{"compound": "Ti5Si3", "space_group": "P63/mcm", "system": "vacancy-mediated ruthenium diffusion, substitutional on the Ti site, paired with V_Ti", "method": "r2SCAN meta-GGA", "remark": "not checked against measurements; activation energies built on it missed their lab check", "migration energy along [001] [eV]": 3.01, "Em (3D), upper bound [eV]": 3.77, "highest transition-state energy among the impurity hops, referenced to the ground-state impurity–vacancy complex [eV]": 2.91}
{"compound": "tetragonal (P42/nmc) HfO2 with Sc on 6.25% of the cation sites and W on 3.12% of the cation sites", "system": "stress-free, one quasi-random Hf29Sc2WO64 cell", "method": "r²SCAN+rVV10", "calculated density [g/cc]": 10.200, "effective phonon frequency of the polar modes [cm-1]": 163}
{"compound": "amorphous oxide of In and Zn in the atomic ratio 1:1", "system": "O atom (bonded to 2 In and 2 Zn; 2.62 Å from the defect) at an O vacancy (charge +2; the missing O was bonded to 2 In and 2 Zn; nearest metals Zn at 2.3 Å, In at 2.5 Å, In at 2.7 Å, Zn at 3.1 Å and Zn at 3.2 Å)", "method": "r2SCAN meta-GGA", "remark": "such values missed their lab check; a learned potential made the glass", "¹⁷O C_Q [MHz]": 3.16, "EFG asymmetry parameter η": 0.68}
{"compound": "Mo_Zr in free-standing monolayer 1T-ZrS2", "method": "HSE06 hybrid DFT", "remark": "such sites, shapes and spins missed their lab check", "total spin magnetization for charge state +2 [μ_B]": 0.0, "Mo–S bond length to the nearest neighbor (q = +2) [Å]": 2.24, "q_Bader(Mo), charge state +2 [e]": 1.77, "total spin magnetization for charge state +1 [μ_B]": 1, "Mo–S bond length to the nearest neighbor (q = +1) [Å]": 2.20, "q_Bader(Mo), charge state +1 [e]": 1.69}
{"compound": "quartz (SiO2)", "space_group": "P3221", "system": "C_O-C_O, q = -1, point group C1", "method": "r2SCAN meta-GGA", "C–C bond length at the defect [Å]": 1.500, "net μ_spin [μ_B]": 1}
{"compound": "aqueous-phase redox equilibrium [Ru(SO4)(H2O)5]⁺ + e⁻ ⇌ [Ru(SO4)(H2O)5]⁰", "system": "ligand, in any protonation state: sulfate", "method": "PBE0-D3(BJ)/SMD//B3LYP-D4 with 12 explicit outer waters", "remark": "the method's mean absolute error on like measurements is 0.19 V; a structure keeps a stray imaginary mode", "standard electrode potential vs SHE [V]": 0.10}
{"compound": "ZrO2", "space_group": "Pca21", "system": "point defect Ir_Zr", "method": "r2SCAN meta-GGA", "iridium Bader net charge at a total defect charge of +3 [e]": 2.35, "iridium Bader net charge at a total defect charge of +2 [e]": 2.26, "iridium Bader net charge at a total defect charge of +1 [e]": 2.05, "iridium Bader net charge at a total defect charge of 0 [e]": 1.80, "iridium Bader net charge at a total defect charge of -1 [e]": 1.44, "iridium Bader net charge at a total defect charge of -3 [e]": 0.62}
{"compound": "gaseous Ru(CO)2(PH3)", "system": "name: dicarbonyl(phosphine)ruthenium", "method": "ωB97M-V//ωB97X-D3(BJ)", "electronic energy of the triplet state with respect to the singlet state [eV]": 0.32}